Computed values

With rMS-RPBEl, we obtain for the neutral oxygen self-interstitial in HfO$_3$Ra [Pm-3m, No. 221] (35-atom cell, chemical potentials of the pure elements) (remark: doubtful: it includes the strain energy of another functional's geometry) a defect formation energy of 4.2 eV.
With r²SCAN, we obtain for the (100) facet of Ir$_2$Ni$_8$Zn [C2/m, No. 12] (film thickness 12.2 Å) a net moment of 0.7 μB/atom.